Y2Pt6B (space group Fm-3m) (on the lattice of Sc2Pt6B) was studied in DFT-HSE06, where its theoretical band-gap energy equals 0.00 eV. Within DFT-r2SCAN, RuKO3 (space group Pm-3m, #221) is found to have a theoretical band-gap energy of 0.00 eV.